Calculated properties

Compound, Symmetry, Functional, Theoretical VBM–CBM gap [eV]
PdBrF, "R3̄m, No. 166", HSE06, 2.19
RbFeSi₃O₈, "P1̄, No. 2", HSE06, 4.88
lithium calcium gallium phosphide (LiCaGaP₂), "C2/m, No. 12", HSE06, 1.60
francium nickel selenide (FrNi₂Se₃), "R3̄m, No. 166", HSE06, 0.98